Y2Pt2Bi (P4/mbm), neutral Y vacancy, 30-atom cell by GGA-PBEsol => mean density of states in a window of roughly ±0.4 eV centred on EF 0.450 states/eV per atom
Ti₃Ni₃Ge₂Si (P6̄2m) by GGA-PBEsol => mean density of states in a window of roughly ±0.4 eV centred on EF 0.713 states/eV per atom